rev-vdW-DF2 gives the reaction CH3CH2NHCH3* → CH3CHNHCH3* + H* on Rh(111) (remark: this method missed its lab check) an activation barrier from the adsorbed reactant of 0.63 eV and an energy of the transition state relative to the gas-phase reactant of -0.80 eV.

rev-vdW-DF2 predicts that the surface dissociation step CH3CH(CH3)NCHCHNC(CH)CH3* + * → CH3CH(CH3)NCCHNC(CH)CH3* + H* on Al/Co-terminated CoAl(110) (remark: this method missed its lab check; the program warned about an electronic state) has an activation barrier from the adsorbed reactant of 0.80 eV.

r2SCAN+rVV10//rev-vdW-DF2 gives the reaction CCC* → C2* + C* on Al-terminated Al3Ta(110) (remark: the same calculation in rev-vdW-DF2 missed its lab check; the surface itself rearranges) an activation barrier from the adsorbed reactant of 3.27 eV.

rev-vdW-DF2 gives the reaction CH3CC* → CH2CC* + H* on Ni/Si-terminated NiSi(111) (remark: this method missed its lab check) an activation barrier from the adsorbed reactant of 0.71 eV.

optB88-vdW//rev-vdW-DF2 gives SiCl2I(ads) → SiClI(ads) + Cl(ads) on TiSi(210) (Si termination, b < c < a setting) (remark: the same calculation in rev-vdW-DF2 missed its lab check) an activation barrier from the adsorbed reactant of 0.13 eV.

rev-vdW-DF2 predicts that H2* → 2 H* on Si-terminated tetragonal MoSi2(112) (remark: this method missed its lab check) has an activation barrier from the adsorbed reactant of 0.70 eV and an energy of the transition state relative to the gas-phase reactant of 0.64 eV.

RPBE//rev-vdW-DF2 gives the H-elimination step cyclo[C(CHC)CHCHCHCH]* → cyclo[C(CHC)CCHCHCH]* + H* on an Ru(0001) slab an activation barrier from the adsorbed reactant of 1.31 eV.

rev-vdW-DF2 gives Si2H6* -> 2 SiH3* on Si-terminated tetragonal WSi2(112) (remark: this method missed its lab check) an activation barrier from the adsorbed reactant of 0.55 eV and an energy of the transition state relative to the gas-phase reactant of 0.16 eV.